RPBE gives the (101) surface plane of monoclinic Rh2TiTe4 (C2/m) an adsorption energy of CO by RPBE of -0.59 eV.